Calculated properties

Within GGA-PBEsol, Cd2SSe (space group P3m1) is found to have a lattice parameter a of 4.216 angstrom, a cell parameter along the c axis of 6.883 angstrom, a calculated density of 5.265 g/cc, an average nearest-neighbour interatomic distance of 2.555 angstrom and a mean bond length at the S site for 4-fold coordination of 2.545 angstrom.

Within rev-vdW-DF2, a free-standing 2D crystal of GeBrI is found to have a lattice parameter a of 4.128 angstrom, an average nearest-neighbour interatomic distance of 2.899 angstrom and a thickness between the outermost atoms of 3.385 angstrom.

Zr2S3Te (space group C2, No. 5) was studied in r²SCAN, where its calculated density equals 3.311 g/cc, its average nearest-neighbour interatomic distance equals 2.469 angstrom, its lattice parameter a equals 12.43 angstrom, its b equals 6.015 angstrom, its cell parameter along the c axis equals 6.149 angstrom and its lattice parameter β (conventional cell) equals 117.6 deg.

Within GGA-PBEsol, Au2Ni2Pd2InGe (space group P3m1, No. 156) (2 + 2 superlattice) is found to have a calculated density of 12.42 g/cc, an average nearest-neighbour interatomic distance of 2.581 angstrom, a lattice parameter a of 2.899 angstrom, a cell parameter along the c axis of 33.48 angstrom, a mean bond length at the Ge site for 3-fold coordination of 2.337 angstrom and a mean bond length at the In site for 3-fold coordination of 2.593 angstrom.

Within DFT-LDA, a free-standing 2D crystal of CdSiSeTe2 (two layers, turned 180°, Te over Si) (remark: doubtful) is found to have a vacuum work function of 4.85 eV.

NiPtPd2Si4 (space group P-1, No. 2) (2 + 2 superlattice) was studied in MACE-MPA-0 (machine-learned potential), where its ΔEf equals -0.57 eV per atom.

Within DFT-LDA, a free-standing 2D crystal of MoTe2 is found to have an ionization potential (IP) of 5.15 eV.

Within WC, ZrTiSi2N4O2 (space group P1, No. 1) (1 + 1 superlattice) is found to have a me* of 2.42 mₑ.